Sn2TaSb3O12 (#1)
functional: vdW-DF-cx
remark: doubtful: it includes the strain energy of another functional's geometry
energy of mixing ΔE_mix (reference states: SnSb2O6 and SnTa2O6, both in space group C2/c): -8.926 meV per atom